Calculations on SiH2Cl2* → SiH2Cl* + Cl* over Si-terminated NbSi2(10-12) in the presence of 7.8 CH3O per nm² (surface cell area 1.53 nm²) with harmonic transition-state theory on r²SCAN+rVV10//rev-vdW-DF2 (remark: the same calculation in rev-vdW-DF2 missed its lab check on clean surfaces' barriers; the surface itself rearranges; the layer rearranges into a higher form than its reference, and a lower one may exist; only an estimate, as no saddle converged; further bonds break past the saddle) yield a log10 of the site-normalized backward rate constant in s⁻¹ at unit coverages, 300 °C of 1.8 and a log10 of the reactive sticking coefficient at 300 °C, neglecting site blocking by the layer of -16.7.

With r²SCAN+rVV10, we obtain for polar orthorhombic (Pca21) HfO2 with Si on 6.25% of the cation sites and Ti on 6.25% of the cation sites (zero external stress, random alloy modelled by one Hf28Si2Ti2O64 SQS) (remark: not checked against measurements; the polar phase is strongly distorted) a computed VBM–CBM gap (counting any defect levels) of 3.43 eV.

Calculations on an In atom (bonded to 5 O; 3.92 Å from the defect) at an O vacancy (charge +2; the missing O was bonded to 2 In and 2 Zn; nearest metals Zn at 2.1 Å, In at 2.2 Å, In at 2.6 Å, Zn at 2.8 Å and Zn at 3.1 Å) in amorphous indium gallium zinc oxide with an atomic ratio of In:Ga:Zn = 5:1:6 with r²SCAN (remark: such values missed their lab check, which had only other elements; a learned potential made the glass) yield a ¹¹⁵In NMR quadrupolar coupling parameter C_Q of -122 MHz and a quadrupolar asymmetry of 0.85.

Calculations on a surface Cl atom (bonded to Ga of the adsorbate; 0.6 Å below the adsorbate-free surface's top heavy atom) beside reacted GaEt3 (split into C4H10ClGa (with Cl from the slab, on Cl) and C2H5 (on Ge)) on (100)-oriented Si0.5Ge0.5 in the 2×1 dimer reconstruction with one chemisorbed Cl at every dimer atom (θ = 0.82 nm⁻²) with r²SCAN+rVV10 (remark: one random arrangement of the alloy; other products may be lower) yield a d(Cl–Ga_ads) of 2.28 angstrom.

Calculations on the splitting of an adsorbed CHCCHC molecule into 2 CHC adspecies on Rh(100) with harmonic transition-state theory on rev-vdW-DF2 (remark: this method missed its lab check on barriers) yield a log10 kf(200 °C) in s⁻¹ of 4.0, a log10 kf(300 °C) in s⁻¹ of 5.7, a log10 kf(400 °C) in s⁻¹ of 6.9 and a log10 of the site-normalized backward rate constant in s⁻¹ at unit coverages, 300 °C of 2.4.

With PBEsol on r²SCAN geometries, we obtain for dissolved La in Mo3Si (space group Pm-3n) (rich limits set by the pure elements or spontaneous vacancies, ignoring other compounds) (remark: the same calculation in r2SCAN missed its lab check) an activation energy for Mo-vacancy-mediated diffusion at equilibrium under Mo-rich conditions, referenced to the most stable site of 4.23 eV and an equilibrium Ea for Mo-vacancy-assisted diffusion from the ground-state site, Si-rich of 3.73 eV.

With CCSD(T)//ωB97X-D3(BJ), we obtain for the gas-phase dissociation Si(NEtMe)(OMe)2 → Si(OMe)2 + NEtMe (remark: not checked against measurements) a bond dissociation energy (BDE) at 0 K of 1.94 eV.

Calculations on an O atom (bonded to 1 In and 3 Zn; 2.90 Å from the defect) at an O vacancy (charge 0; the missing O was bonded to 2 In and 2 Zn; nearest metals In at 1.5 Å, Zn at 2.0 Å, In at 2.5 Å, Zn at 2.5 Å and Zn at 3.3 Å) in amorphous InZnO_x (In/Zn = 1/5) with HSE06 on r²SCAN geometries (remark: such values missed their lab check; a learned potential made the glass; includes a lasting rearrangement of the glass) yield a C_Q (e²qQ/h) of ¹⁷O of -3.22 MHz.

Calculations on gaseous Si(NMe2)2 (name: bis(dimethylamido)silicon) with binary-encounter-Bethe (BEB) theory on G0W0 levels//ωB97X-D3(BJ) (remark: not checked against measurements) yield an electron energy at which the ionization cross section peaks of 70 eV.

Calculations on hydrogen interstitial defect in a-In-La-O, In/La = 5/1 (mean over sites, EF = E_CBM, vs. ½H2) with r²SCAN (remark: a learned potential made the glass; not checked against measurements) yield a ΔEf (charge +1) of -0.85 eV and a DFE in charge state -1 (hydride only in charge state -1) of 1.27 eV.

Calculations on the point defect Mo(In) in bixbyite In2O3 (space group Ia-3) (C2 In site, +2 charge, spin-polarized with 1 unpaired electron(s), phonon–carrier scattering neglected, defect density 1e20 cm⁻³) with r²SCAN + T-matrix and Boltzmann transport (remark: this method missed its lab check on dopants that give free carriers; the defect's scattering is probably a little low; leaves out scattering by the defect's spin or reorientation) yield a kL (T = 200 K) of 19.7 W/m·K, a kL (T = 400 K) of 8.95 W/m·K and a kL (T = 600 K) of 6.05 W/m·K.

With r²SCAN+rVV10, we obtain for free-standing 1T-HfS2 monolayer with an Co interstitial inside the layer (remark: the same atoms are lower as another defect; not checked against measurements) a neutral formation energy referenced to hcp Co of 1.33 eV.